Compound; Method; Remark; Enthalpy of activation at 298 K (singlet pathway, from separated reactants) [kJ mol⁻¹]
the gas-phase protolysis SiHClI2 + HI → SiHI3 + HCl; CCSD(T)//ωB97X-D3(BJ); "the same calculation in ωB97M-V missed its lab check on activation energies; its basis overbinds saddles with such heavy atoms, so the barrier is probably too low"; 168.0
gas-phase proton-transfer reaction TaBr4Cl + HCl → TaBr3Cl2 + HBr; r²SCAN-D4//ωB97X-D3(BJ); the same calculation in ωB97M-V missed its lab check on activation energies; 2.2
ligand redistribution ZnCl2(g) + SiH2I2(g) → ZnClI(g) + SiH2ClI(g); CCSD(T)//ωB97X-D3(BJ); "not checked against measurements; its basis overbinds saddles with such heavy atoms, so the barrier is probably too low"; 37.9
homogeneous gas-phase silylation step SiF4 + Si2Cl6 → SiCl3SiF3 + SiCl3F; ωB97M-V//ωB97X-D3(BJ); not checked against measurements; 288.1
gas-phase proton-transfer reaction SiF2I2 + HI → SiFI3 + HF; CCSD(T)//ωB97X-D3(BJ); "the same calculation in ωB97M-V missed its lab check on activation energies; its basis overbinds saddles with such heavy atoms, so the barrier is probably too low"; 178.8
gas-phase proton-transfer reaction TiI4 + CH3SH → Ti(CH3S)I3 + HI; PBE0-D3(BJ)//ωB97X-D3(BJ); the same calculation in ωB97M-V missed its lab check on activation energies; 55.3